DFT results

- (010)-oriented AlIn2PSb2 surface (#44), 8.8 Å slab: MACE-MPA-0 (machine-learned potential) E_surf 0.5 J m-2
- RbBa2PCl2 (P-6m2), (11-20) surface, 8.9 Å film: PBE (remark: doubtful: it includes the strain energy of another functional's geometry) E_surf 0.4 J m-2